Computed values

When polar orthorhombic (Pca21) HfO2 with Mg on 3.12% of the cation sites and W on 3.12% of the cation sites (cell and ions relaxed to zero stress, single Hf30MgWO64 SQS cell, single-domain state, 1 along the long axis, 3 along P measured from the fluorite phase) is calculated with DFT (r2SCAN) (remark: not checked against measurements), the piezoelectric tensor component d33 is -1.6 pm/V, the piezoelectric tensor component d31 is -5.6 pm/V, the piezoelectric tensor component d32 is -1.5 pm/V, the piezoelectric tensor component d15 is -4.3 pm/V, the piezoelectric tensor component d24 is 6.6 pm/V and the clamped-film piezoelectric coefficient d33,f along c is -3.47 pm/V.